First-principles data

KNaSe(100) surface [#62], 8.1 Å thick film by WC -> ionisation energy 3.44 eV
WS2 (tungsten disulphide), neutral point defect v_{W} in a sheet, periodic cell with 36 atoms by revPBE -> ionisation energy 5.55 eV